formula, space group, method, result
CuZnSe2, R3m, r²SCAN, mean Bader basin volume (Cu) 14.6 Å³; mean Bader basin volume (Zn) 14.3 Å³; mean Bader basin volume (Se) 28.3 Å³
La6Si2N, P21/c, r²SCAN, mean Bader basin volume (La) 29.9 Å³; mean Bader basin volume (Si) 35.1 Å³; mean Bader basin volume (N) 15.5 Å³
Ba3CaPb2, Ibam, r²SCAN, mean Bader basin volume (Ba) 36.1 Å³; mean Bader basin volume (Ca) 17.9 Å³; mean Bader basin volume (Pb) 68.8 Å³
Ce2RuAl, P63cm, r²SCAN, mean Bader basin volume (Ce) 22.0 Å³; mean Bader basin volume (Ru) 26.3 Å³; mean Bader basin volume (Al) 16.8 Å³
Ti5Mn7, P-3m1, r²SCAN, mean Bader basin volume (Ti) 11.8 Å³; mean Bader basin volume (Mn) 16.1 Å³
BaSn2F11, Cmmm, r²SCAN, mean Bader basin volume (Ba) 24.8 Å³; mean Bader basin volume (Sn) 9.4 Å³; mean Bader basin volume (F) 16.5 Å³
Ag3AlF6, C2/m, r²SCAN, mean Bader basin volume (Ag) 17.6 Å³; mean Bader basin volume (Al) 3.0 Å³; mean Bader basin volume (F) 12.2 Å³
MgZr6N, P-1, r²SCAN, mean Bader basin volume (Mg) 8.2 Å³; mean Bader basin volume (Zr) 24.5 Å³; mean Bader basin volume (N) 12.1 Å³
CaGeS2, Pmn21, r²SCAN, mean Bader basin volume (Ca) 13.2 Å³; mean Bader basin volume (Ge) 18.2 Å³; mean Bader basin volume (S) 28.6 Å³
alpha-BaZn2As2, Pnma, r²SCAN, mean Bader basin volume (Ba) 26.5 Å³; mean Bader basin volume (Zn) 15.6 Å³; mean Bader basin volume (As) 29.0 Å³
HgCd5O6, C2/m, r²SCAN, mean Bader basin volume (Hg) 17.2 Å³; mean Bader basin volume (Cd) 13.9 Å³; mean Bader basin volume (O) 12.0 Å³
Zr(SeO4)2, Pnma, r²SCAN, mean Bader basin volume (Zr) 10.1 Å³; mean Bader basin volume (Se) 8.0 Å³; mean Bader basin volume (O) 14.8 Å³
Cr2Mn21C6, P1, r²SCAN, mean Bader basin volume (Cr) 11.9 Å³; mean Bader basin volume (Mn) 10.7 Å³; mean Bader basin volume (C) 9.8 Å³
YAgGa5, P4/mmm, r²SCAN, mean Bader basin volume (Y) 15.3 Å³; mean Bader basin volume (Ag) 19.5 Å³; mean Bader basin volume (Ga) 20.1 Å³
Ba2Ca3InAl5, P-6m2, r²SCAN, mean Bader basin volume (Ba) 30.9 Å³; mean Bader basin volume (Ca) 16.6 Å³; mean Bader basin volume (In) 57.3 Å³; mean Bader basin volume (Al) 28.5 Å³
LiSc2SbO6, R3, r²SCAN, mean Bader basin volume (Li) 3.4 Å³; mean Bader basin volume (Sc) 8.6 Å³; mean Bader basin volume (Sb) 9.0 Å³; mean Bader basin volume (O) 14.3 Å³